DFT results

HSE06 on r2SCAN geometries gives an O atom (bonded to 2 Ga and 1 Zn; 2.76 Å from the defect) at an O vacancy holding one H (charge -1; as H on metal; the missing O was bonded to 1 Ga and 3 Zn; nearest metals Zn at 1.7 Å, Ga at 1.7 Å, Zn at 1.8 Å, Zn at 2.1 Å and Zn at 3.7 Å) in amorphous Ga-Zn-O with Ga:Zn = 1:1 (remark: such values missed their lab check; a learned potential made the glass; it may ionize in a larger cell; metals trap two of the electrons) a quadrupole coupling C_Q of ¹⁷O of 5.39 MHz.